Within SevenNet-l3i5 (machine-learned potential), A15 Cr₃Rh (under biaxial strain of +0.5% in the (001) plane) is found to have an average volume per atom of 12.5 Å^3/atom.

Within DFT-PBEsol, Fe₄IrCd₅ [P4/mmm] is found to have a magnetization M of 0.98 μB per atom.

MoFe2Pt3 [P4/mmm] (-1.6% biaxial strain in the (001) plane) was studied in OFR2, where its magnetization M equals 1.09 μB per atom.

PdCo2B [Cmcm] was studied in DFT-PBEsol, where its average volume per atom equals 10.1 Å^3/atom.

Mg₂Hg₃ZnS₆ [P3m1] was studied in DFT-r2SCAN, where its reciprocal of the direction-averaged inverse hole effective mass equals 0.388 m_e.

Within DFT-HSE06, ZrNbCN [Pmma] (+1% biaxial strain in (001), no Poisson relaxation) is found to have a near-Fermi-level density of states (DOS, window half-width ≈ 0.2 eV) of 0.171 states/eV per atom.

β-dichromium nitride (-2.4% [0001] uniaxial strain, lateral dimensions fixed) was studied in DFT-r2SCAN, where its near-Fermi-level density of states (DOS, window half-width ≈ 0.2 eV) equals 0.954 states/eV per atom, its E(ε) − E(0) equals 7.626 meV per atom and its uniaxial normal stress (compression negative) equals -11.12 GPa.

SnGeSi₄N₈ [Pm] (uniaxially strained by +0.5% along [100]) was studied in DFT-PBEsol, where its electron band mass equals 0.43 m_e.